DFT results

SrTi2ZrO6 (space group P4/mmm)
functional: GGA-PBEsol
volume: 11.4 Å³/atom

RuP (space group Pnma)
functional: GGA-PBEsol
volume: 13.2 Å³/atom

LiO2Br (space group P4_2/ncm), under biaxial strain of +1.2% in the (001) plane
functional: LDA
remark: doubtful: it relaxed to a cell whose proportions differ from the given one's by over 8%
volume: 12.4 Å³/atom

CdPbAs2 (space group Ama2)
functional: r2SCAN+D3(BJ)
density of states within about 0.4 eV of the Fermi level: 0.164 states/eV per atom

CoNi12Cu3 (space group P4/mmm)
functional: vdW-DF2
formation energy: 0.02 eV/atom

Ni9InSn2 (space group P4/mmm)
functional: PET-OMat-S (machine-learned potential)
elastic constant C44: 94.21 GPa
Poisson's ratio (Hill average): 0.309
longitudinal speed of sound in a polycrystal: 5.239 km/s
transverse speed of sound in a polycrystal: 2.752 km/s
elastic Debye temperature: 390.4 K

CoIrAl (space group F-43m), parallel spins
functional: r²SCAN
computed band gap: 0.00 eV

ordered GaP0.8As0.2 (space group R-3m)
functional: MACE-MPA-0 (machine-learned potential)
lowest optical phonon at the zone centre (negative if imaginary): 58.02 cm⁻¹

LiAlS2 (space group R3m)
functional: PET-MAD-S 1.6 (machine-learned potential)
lowest optical phonon at the zone centre (negative if imaginary): 144.4 cm⁻¹

PbBi2O6 (space group P-31m)
functional: WC
shear modulus (Hill average): 33.72 GPa
Young's modulus (Hill average): 88.44 GPa
elastic constant C11: 170.3 GPa
elastic constant C12: 94.03 GPa
elastic constant C13: 51.74 GPa

HfNiSi2 (space group Pmn2_1)
functional: SevenNet-0 (machine-learned potential)
shear modulus (Hill average): 43.24 GPa
Young's modulus (Hill average): 118.5 GPa
Poisson's ratio (Hill average): 0.370
longitudinal speed of sound in a polycrystal: 4.939 km/s
transverse speed of sound in a polycrystal: 2.240 km/s
elastic Debye temperature: 311.0 K

A15 Cr3Si, under biaxial strain of +2% in the (001) plane
functional: r²SCAN
density: 6.641 g/cm³
mean distance to the nearest neighbour: 2.314 Å
shortest distance from Cr to its first shell of neighbours: 2.212 Å
longest distance from Cr to its first shell of neighbours: 2.780 Å
strain normal to the (001) plane: -1.104 %
experiment: unstrained Cr3Si (A15, Pm-3n): density = 6.52 g/cm³ (pycnometric)